DFT results

Crystal	Symmetry	Case	observed	Theory	Remark	Result
RuSi15N32	R-3	(0001) surface	-	DFT-r2SCAN	-	surface energy per unit area 3.44 J m⁻²
BaAlO(BO3)	P21/c, monoclinic	-	-	DFT-r2SCAN	-	magnetic moment 0.00 μ_B/atom
(001) Fe5Ni2ZnSb16 surface	P2/m, monoclinic	-	-	DFT-r2SCAN	-	surface energy per unit area 0.68 J m⁻²
(001) Zr5Al3 surface	I4/mcm, tetragonal	-	Zr5Al3 (phase not stated): work function = 3 eV (1550 K, approximate)	DFT-r2SCAN	-	vacuum work function 3.74 eV
V72ZnGe23N24	Fmm2, orthorhombic	-	-	DFT-r2SCAN	-	calculated density 6.75 g/cc; energy above the lowest-energy combination of other phases 16 meV atom⁻¹; energy of cohesion 5.32 eV atom⁻¹; electronic DOS g(E_F) 0.61 per eV per atom
Al2Si2O7	C2/c, monoclinic	-	-	DFT-r2SCAN	-	ε_∞ (r2SCAN) 2.72
MgInGaTe4	I-4	-	-	TASK	-	computed VBM–CBM gap 2.26 eV
rock-salt GeSe	Fm-3m, cubic	start: HSE06	GeSe (orthorhombic, Pnma): band gap = 1.16 eV	GW (G0W0@HSE06)	-	computed VBM–CBM gap 0.16 eV
Na2W2O7	Cmc21, orthorhombic	-	-	DD-r²SCANH with spin-orbit coupling	-	offset of the lowest direct gap above the band gap computed with DD-r²SCANH 0.27 eV
(10-12) MnCoGa surface	P-3m1, trigonal	-	-	DFT-r2SCAN	-	vacuum work function 4.29 eV
L-Mg2NF	-	-	-	G0W0 with the Bethe-Salpeter equation (from r²SCAN)	-	lowest direct exciton energy (G0W0+BSE) 4.43 eV; computed binding energy of the exciton associated with the optical gap 0.36 eV
(401) As2TeS6 surface	C2/m, monoclinic	-	-	r²SCAN+D4	-	vacuum work function 5.00 eV
ordered CdTe0.25S0.75	P-43m, cubic	-	-	r²SCAN+rVV10	-	heat of formation -0.69 eV atom⁻¹
stannite Cu2ZnSiSe4	-	-	Cu2ZnSiSe4 (wurtz-stannite, Pmn21): smallest direct gap = 2.35 eV (300 K)	DFT-r2SCAN	-	computed minimum direct energy gap 0.80 eV
ZrGe2O6	Pbcn	-	-	DFT-r2SCAN	-	shear modulus G 119 GPa; Young's modulus 304 GPa
Al2GeSe	I-42d, tetragonal	-	-	HSE06 with spin-orbit coupling where it matters, averaged at 300 K, over all directions	-	average hole effective mass (HSE06) 0.63 m_0
Ni7PdSi8	P-1, triclinic	W in dilute solid solution	-	DFT-r2SCAN	-	tungsten heat of solution 0.73 eV; enthalpy of solution of W at saturation 1.46 eV; change in crystal volume on incorporating a single tungsten impurity 2.2 Å³
BaV4O8	C2/m	-	-	r²SCAN+U	-	average volume per atom 14.6 Å³ per atom
Mg7BeGa16Te16Se16	C2	-	-	HSEsol	-	average volume per atom 27.7 Å³ per atom
MgZr3Tc2	P4/mmm	-	-	DFT-r2SCAN	-	shear modulus G 50 GPa; Young's modulus 128 GPa
CsLuZnS3	Cmcm, orthorhombic	-	-	DFT-r2SCAN	-	shear modulus G 22 GPa; Young's modulus 53 GPa
Gd3(BO3)2(OH)3	Cc, monoclinic	-	-	DFT-r2SCAN	the magnetic order is undecided	maximum local magnetic moment 6.90 Bohr magnetons; volume magnetization μ_0M 0.48 T; energy of the lowest non-ferromagnetic order relative to the ferromagnetic state 0.0 meV per magnetic atom
MgTeO4	P2/c, monoclinic	-	-	DFT-r2SCAN	-	electron effective mass for density of states calculations 0.39 m_0; valence-band DOS effective mass 5.82 m_0; minimum CB to CB+1 separation ΔE_min around the CBM 2.24 eV; electron effective mass in the lightest direction 0.36 m_0; effective electron mass m_n* in the direction of largest mass 0.48 m_0; magnitude of the exchange splitting of the conduction band edge 0.00 eV
Sr2Rh3Ge	R-3m, rhombohedral	-	-	DFT-r2SCAN	-	magnetic moment 0.00 μ_B/atom
LaIn3S6	P21/m, monoclinic	-	-	r²SCAN+rVV10	-	average volume per atom 22.3 Å³ per atom
clausthalite (PbSe)	-	no spin	PbSe (Fm-3m): cohesive energy = 523 kJ/mol, or 2.71 eV per atom (heats of formation); PbSe (cubic, Fm-3m): density = 8.15 g/cm³	r²SCAN+rVV10	-	calculated density 8.21 g/cc; energy of cohesion 3.57 eV atom⁻¹
Hf4C3N	R-3m	-	-	r²SCAN+rVV10	-	incompressibility 257 GPa
RbCOF3	P21/c, monoclinic	-	-	a fit to the RPA's screening (on r²SCAN's bands)	-	inverse screening radius 1.44 Å⁻¹
(110) ordered Mg0.5Hg0.5Te surface	I-42d, tetragonal	-	-	band alignment in G0W0 (on r²SCAN's bands)	-	IP (G0W0) 6.39 eV; E_vac − E_CBM (G0W0, most stable face) 4.47 eV
(010) Nd3Cu2Ga3 surface	Cmcm, orthorhombic	slab: large	-	RPBE	-	*OH adsorption energy ΔE from RPBE -1.58 eV
RuSi31	Cm, monoclinic	-	-	DFT-r2SCAN	-	magnetic moment 0.00 μ_B/atom
LaMn2PN	Cmcm	(112) surface	-	DFT-r2SCAN	-	vacuum work function 3.05 eV